First-principles data

| crystal | case | theory | remark | interatomic distance between bonded C and H atoms [Å] | d(C–C) [Å] | vertical offset Δz from the highest non-H atom of the pre-adsorption surface [Å] |
|---|---|---|---|---|---|---|
| α-cristobalite SiO2(101) with 4.9 single silanols per nm² | C atom (in C16H41N4Nb; bonded to 3 H and C; one of 9 alike) of reacted Nb(NtBu)(NEt2)3 (turned into C16H41N4Nb (with H2 from the slab, on O)), coverage 0.61 per nm² | r2SCAN+rVV10 | other products may be lower | 1.09 | 1.52 | 1.6 |